First-principles data

1. Tb₂Ni₂Zn (space group Immm, No. 71), (112)-oriented surface, spin-paired calculation: r²SCAN WF 3.37 eV
2. Ni7PdSi8 (space group P-1), (1-10) surface, no spin: r²SCAN WF 4.50 eV
3. YbCN₂ (space group R3̄m, No. 166), (101̄0)-oriented surface: r²SCAN WF 3.78 eV
4. Lu₃Pd₅ (space group Cmcm, No. 63), (110)-oriented surface: r2SCAN+rVV10 WF 3.77 eV
5. BaPdGe (space group P2₁3, No. 198), (210)-oriented surface: r²SCAN WF 3.07 eV
6. ThHfN₂ (space group R3̄m, No. 166), (101̄1)-oriented surface: r²SCAN WF 3.32 eV
7. Ta3NbNi2 (space group Cmmm), (113) surface, no spin: r²SCAN WF 4.41 eV
8. NiCu₂Au₅ (space group Pbam, No. 55), (110)-oriented surface, spin-paired calculation: r²SCAN WF 4.92 eV
9. NbV3Re4 (space group I4/mmm), (101) surface: r²SCAN WF 4.06 eV
10. Pt₄Be (space group I4/m, No. 87), (110)-oriented surface: r²SCAN WF 5.38 eV
11. LaCrB₄ (space group Pbam, No. 55), (211)-oriented surface: r²SCAN WF 3.33 eV
12. Na₂Th₂In₂N (space group P3̄m1, No. 164), (0001)-oriented surface: r2SCAN+rVV10 WF 2.96 eV
13. Mn₂Ni₃Ga (space group P6₃/mmc, No. 194), (101̄2)-oriented surface: r²SCAN WF 4.22 eV
14. HfWSi (space group Pnma, No. 62), (112)-oriented surface: r²SCAN WF 4.31 eV
15. WMo₂C₂O₂ (space group R3̄m, No. 166), (112̄0)-oriented surface: GGA-PBEsol WF 4.75 eV
16. Sc₅Hg₂B₈ (space group P3̄m1, No. 164), (0001)-oriented surface: r²SCAN WF 4.27 eV
17. magnesium ditelluride (space group P3̄m1, No. 164), (0001)-oriented surface: rev-vdW-DF2 WF 5.17 eV
18. Co₅Ir₂ (space group C2/m, No. 12), (201̄)-oriented surface: r²SCAN WF 4.41 eV
19. CaCuP (space group P6₃/mmc, No. 194), (0001)-oriented surface: r²SCAN WF 2.04 eV
20. ZrTl (space group Cmcm, No. 63), (112)-oriented surface: r²SCAN WF 3.93 eV
21. NdCo₂Si₂ (space group I4/mmm, No. 139), (116)-oriented surface, spin-paired calculation: r²SCAN WF 3.80 eV
22. V₄N₅ (space group I4/m, No. 87), (001)-oriented surface: r²SCAN WF 4.09 eV
23. ScTiN₂ (space group I4₁/amd, No. 141), (001)-oriented surface: r²SCAN WF 2.47 eV
24. TaGa (space group Cmcm, No. 63), (150)-oriented surface: r²SCAN WF 3.93 eV
25. Sr₂Th₃Si₃C (space group P6₃/mcm, No. 193), (101̄2)-oriented surface: r²SCAN WF 2.98 eV
26. WCoP (space group Pnma, No. 62), (210)-oriented surface, spin-paired calculation: r2SCAN+rVV10 WF 4.70 eV
27. Nb₄Co₃NiSn₄ (space group P4̄3m, No. 215), (210)-oriented surface, spin-paired calculation: r²SCAN WF 4.33 eV
28. YRh3 (space group R-3m), (01-18) surface: r²SCAN WF 4.08 eV
29. Co7Al (space group Fm-3m), (110) surface: r²SCAN WF 4.53 eV
30. La₃InTh₂N₄ (space group P6₃/mmc, No. 194), (112̄2)-oriented surface: r²SCAN WF 2.41 eV
31. Hf₃Ge (space group P4₂/n, No. 86), (121)-oriented surface: r²SCAN WF 3.93 eV
32. BaLaTe₂ (space group R3̄m, No. 166), (101̄7)-oriented surface: r2SCAN+rVV10 WF 2.71 eV